Simulation summary

| Compound | System | Functional | Wiberg bond index (WBI) for the V-O bond to the departing group | IAO atomic charge at the V centre [e] | q_IAO(leaving O) [e] |
|---|---|---|---|---|---|
| TS3 for V–O cleavage by HCl in the V2O5 cluster model VO(OH)2-OVO(OH)2 in aqueous solution | 3 further explicit waters, etchant at 1 mol/L, its parts already together, a path on which the metal first binds the new group; at this point: V-O breaks | ωB97M-V/SMD//B3LYP-D4 | 0.07 | 1.33 | -0.77 |